ZnSnO3 in the amorphous state, one H2 molecule, in the limiting constriction of one cell, whose centre lies 1.66 Å from the nearest atom of the undistorted network, shortest contact 1.68 Å for H···O
functional: rev-vdW-DF2 on r2SCAN+rVV10 geometries
remark: not checked against measurements; a learned potential made the glass; for the intact gas, which may also react with the glass; the gas reacts beyond the saddle; the energy may include a settling of the glass; a lower path may be missing
barrier to permeation (highest point of the easiest path through the glass, relative to the free gas): 1.90 eV

hexagonal La2O3, La-site Si complexed with La-site Zr (Si_{La}–Zr_{La}), defect charge +2, near-Cs geometry, strictly C1
functional: RPBE at r2SCAN's lattice
mean distance from Si to 4 O neighbours (for the defect's Si): 1.672 Å

an As dangling bond (backed by two Ga and one In) with added F near the interface of Al2O3 on In0.5Ga0.5As(110), 0.6 Å into the In0.5Ga0.5As from interface 1, the upper (110) face of In0.5Ga0.5As against Al2O3
functional: HISS
remark: one site in one model; the defect moves or rebonds away from this site; the site was built around H, so may be tight; a lower structure may be missing; the passivant doesn't stay bonded at the defect; its depth differs with its charge; not checked against measurements
binding energy (positive if bound) relative to a free F atom (charge -1 before and after): 4.60 eV
binding energy (positive if bound) relative to a free F atom (Fermi level at mid-gap of In0.5Ga0.5As): 4.91 eV
binding energy (positive if bound) relative to a free F atom (Fermi level at the CBM of In0.5Ga0.5As): 5.33 eV

protonolysis reaction GeCl(OCH3)3(g) + CH3OH(g) → Ge(OCH3)4(g) + HCl(g)
functional: CCSD(T)//ωB97X-D3(BJ)
reaction enthalpy at 298 K: 25.7 kJ/mol

gas-phase ion-pair formation e⁻ + W(C2Me2)(CO)5 → W(C2Me2)(CO)4⁻ + CO⁺ + e⁻, C2Me2: 2-butyne
functional: B2GP-PLYP-D3(BJ)//ωB97X-D3(BJ)
remark: not checked against measurements
thermochemical threshold energy at 0 K: 14.08 eV

initially bare α-MoO3(010), after replacing 3.1 O per nm² by S, 1.29 nm² cell
functional: r2SCAN+rVV10
remark: the slab may be too thin
mean Bader charge (added S bonded to 1 Mo): -0.39 e
mean S-Mo bond length (added S bonded to 1 Mo): 2.107 Å

indium gallium oxide (amorphous, 1 In per 5 Ga), 10 O atoms (those within 4 Å of the defect) at an O vacancy (charge 0; the missing O was bonded to 3 Ga; nearest metals Ga at 1.5 Å, Ga at 1.6 Å, Ga at 2.3 Å, In at 3.5 Å and Ga at 3.7 Å)
functional: DFT-r2SCAN
remark: not checked against measurements; a learned potential made the glass
mean initial-state O 1s binding-energy shift (relative to the same atoms without the defect): -0.09 eV

HF-mediated cleavage, with HCl, of the Si–O bond in the SiO_xN_y cluster Si(NH2)3–OSiH3 in aqueous solution, 3 extra explicit H2O, [preassociated etchant] = 1 M, associative mechanism
functional: ωB97M-V/SMD//B3LYP-D4
remark: this method missed its lab check; probably overstates the barrier, as another protonated group would leave first
Gibbs energy barrier at 25 °C (largest rise from the reactants or any minimum reached first, even off the path): 102.1 kJ/mol
log10 of the Eyring rate per bond in s⁻¹ (25 °C, 1 mol/L of preassociated etchant): -5.1

B4 ZnO, Zn-site Cu complexed with Zn-site Mg (Cu_{Zn}–Mg_{Zn}), charge +1, spin 1, about C1 symmetry, nucleus: O with 1 Cu at 1.89 Å and 3 Zn at 2.03 to 2.04 Å, 1.89 Å from the atom with the most spin
functional: DD-PBE0 on HSE06 geometries
isotropic ¹⁷O hyperfine coupling a: -25.2 MHz
axial ¹⁷O hyperfine coupling b (A∥ = a + 2b): -20.4 MHz
quadrupole coupling eQVzz/h of ¹⁷O: -5.24 MHz
net spin on the atom (in its Voronoi cell): 0.270 electrons

3C-SiC [F-43m], Cr at an interstitial site (Cr_{i}), net charge: +1, unpaired electrons: 5, free-carrier scattering omitted
functional: PBEsol (partly with r2SCAN force constants) + T-matrix and Boltzmann transport
remark: the same calculation in r2SCAN missed its lab check on dopants that give free carriers; the defect's scattering is probably a little low; leaves out scattering by the defect's spin or reorientation; may not be converged in the phonon mesh
threshold defect concentration (lowering the lattice thermal conductivity at 300 K by 10%): 4.1e+18 cm⁻³
threshold defect concentration (lowering the lattice thermal conductivity at 300 K by 50%): 6.4e+19 cm⁻³

α-cristobalite SiO2(101) with 4.9 single silanols per nm², C atom (in C8H21N2Sn; bonded to 3 H and N; one of 4 alike) of the adsorbed product of the step O-H* + Sn(tBu)(NMe2)3 → O-Sn(tBu)(NMe2)2* + HNMe2, coverage 0.61 per nm²
functional: r2SCAN+rVV10
remark: the product may have lower forms
shortest bond length C-H: 1.09 Å
longest bond length C-H: 1.10 Å
bond length C-N: 1.46 Å
height above the adsorbate-free surface's top heavy atom: 1.9 Å

bare NiSi(010), in the setting Pnma, whose b is the shortest axis, C atom (bonded to H and 2 C, and to Si of the surface) of intact adsorbed RuCp2, coverage 0.89 per nm²
functional: RPBE ΔSCF on r2SCAN+rVV10 geometries
remark: its lab check passed, but had no case like this; the thin slab distorts; the surface is metastable, as it has a lower form; partly dissociated, with a bond stretched by over 18%
core-level C 1s binding energy (from the Fermi level, calibrated to one measured line): 284.33 eV

reaction Rh(C2H4)2(acac)* → Rh(C2H4)(acac)* + C2H4* on Rh(111) precovered with 6.4 CH3 per nm², 1.57 nm² cell, acac: acetylacetonate
functional: rev-vdW-DF2
remark: this method missed its lab check on clean surfaces' barriers; a lower path may have been missed; DFT didn't follow the whole path
activation barrier from the adsorbed reactant: 1.34 eV
energy of the transition state relative to the gas-phase reactant: 0.44 eV

Ru [P63/mmc], random substitution of ruthenium by indium, concentration of 3.1 per 100 host sites
functional: LDA on PBEsol geometries
density of states at the Fermi level: 0.82 states/(eV atom)

amorphous HfSiO4, reaction Si-O + NH3 → Si-NH2 + H-O of one molecule with one Si-O bond, at one 1.62 Å bond picked as typical, with the attacked Si bonded to 4 O, and the leaving O to 2 Si at an angle of 138° to the bond
functional: r2SCAN on r2SCAN+rVV10 geometries
remark: barely checked against measurements; a learned potential made the glass; other bonds change too; probably about 0.2 eV too low, to judge by coupled cluster on molecules; the search is unsure in glasses with a metal; includes the molecule's move from another atom, where it may react more easily
activation barrier (from the molecule's lowest state beside the bond): 2.42 eV

hydroxylated HfO2(-111) of the monoclinic phase, with 2.3 terminal and 2.3 bridging OH groups per nm², reaction O-H* + SiH3Cl → O-SiH3* + HCl (first ligand exchange), cell area 1.31 nm²
functional: HSE06-D3(BJ)//r2SCAN+rVV10
remark: not checked against measurements; other bonds change too
reaction energy (from the separated reactants to the separated products): -0.17 eV
reaction energy (from the separated reactants to the adsorbed products, before desorption): -0.81 eV
desorption energy of the gaseous product: 0.64 eV

gaseous WHEt5, name: pentaethylhydridotungsten
functional: ωB97X-D3(BJ)
largest C-W-H angle: 139 degrees

gallium zinc oxide (amorphous, 1 Ga per 1 Zn), O atom (bonded to 2 Ga and 1 Zn; 3.46 Å from the defect) at interstitial H (charge -1; as H on metal; nearest metals Zn at 1.7 Å, Zn at 1.7 Å, Ga at 3.1 Å, Ga at 3.2 Å and Ga at 3.4 Å)
functional: LAK on r2SCAN geometries
remark: such values missed their lab check; a learned potential made the glass; usually not the lowest form at this charge; the sign means little, as η is near 1
quadrupole coupling C_Q of ¹⁷O: 4.18 MHz

Si dangling bond (Si_2O≡Si•) near the interface of the HfO2/SiO2 stack with Si(001) (model 2), 0.5 Å into the Si from interface 1, the upper (001) face of Si against SiO2, total charge 0, reaction: Si• + NH3 → Si-NH2 + H
functional: HISS + transition-state theory with a kT/h prefactor
remark: one path at one site in one model; the bonds that change differ from those named; the released atom ends up bonded, not free; not checked against measurements
log10 of the zero-point-corrected reverse rate per second (at 125 °C): -7.5
log10 of the zero-point-corrected reverse rate per second (at 400 °C): 1.0

Si0.5Ge0.5(100)-(2×1) slab with every dimer atom bonded to a single F, etch step F(g) → F (on its neighbour Ge), with none of the surface's bonds parted, though Ge-Ge is stretched to 3.0 Å (the first reaction of F• near the Si-Ge back bond of (*Ge)2(*GeF)SiF), near the site: one Ge atom starts bonded to Si at 2.38, Ge at 2.44, Ge at 2.45, Ge at 2.45 Å, 1.22 nm² cell
functional: HSE06-D3(BJ)//r2SCAN+rVV10
remark: not checked against measurements; its electronic state is in doubt; one random arrangement of the alloy
reaction energy (from the separated reactants to the product): -2.43 eV

ligand redistribution TiF4(g) + GeH4(g) → TiHF3(g) + GeH3F(g)
functional: transition-state theory with Eckart tunneling on PW6B95-D3(BJ)//ωB97X-D3(BJ)
remark: not checked against measurements
log10 of the rate constant in cm³ molecule⁻¹ s⁻¹ (100 °C, high-pressure limit): -31.3
log10 of the rate constant in cm³ molecule⁻¹ s⁻¹ (200 °C, high-pressure limit): -27.3
log10 of the rate constant in cm³ molecule⁻¹ s⁻¹ (300 °C, high-pressure limit): -24.6
log10 of the rate constant in cm³ molecule⁻¹ s⁻¹ (400 °C, high-pressure limit): -22.7

amorphous oxide with a metal composition of In:Ga:Zn = 2:1:3, O atom (neighbours Ga at 1.84 Å (which has 4 O), Zn at 1.87 Å (4 O), In at 2.19 Å (6 O); 2.65 Å from the defect) at an O vacancy (charge +2; the missing O was bonded to 2 In and 1 Zn; nearest metals In at 2.3 Å, In at 2.5 Å, Zn at 2.8 Å, Ga at 2.9 Å and Ga at 3.0 Å)
functional: LAK ΔSCF on r2SCAN geometries
remark: not checked against measurements; a learned potential made the glass; without the cell's charged background, about 0.2 eV higher per unit of positive charge
core-level O 1s binding-energy shift (relative to its element's mean in the defect-free film): 0.39 eV

subsurface interstitial F under the ferromagnetic Co(0001) surface, 2.1 F atoms/nm², most stable site 2.15 to 4.3 Å deep
functional: RPBE on rescaled rev-vdW-DF2 geometries
remark: the same calculation in rev-vdW-DF2 missed its lab check on pure metals
absorption energy (F taken from gaseous HF minus ½ H2, negative if exothermic): 4.18 eV
energy relative to F on the surface: 4.52 eV

indium zinc oxide (amorphous, 1 In per 3 Zn), O atom (bonded to 1 In and 3 Zn; 3.19 Å from the defect) at an O vacancy (charge +2; the missing O was bonded to 1 In and 3 Zn; nearest metals Zn at 2.2 Å, Zn at 2.2 Å, In at 2.6 Å, Zn at 2.6 Å and Zn at 3.5 Å)
functional: LAK on r2SCAN geometries
remark: such values missed their lab check; a learned potential made the glass
quadrupole coupling C_Q of ¹⁷O: -3.36 MHz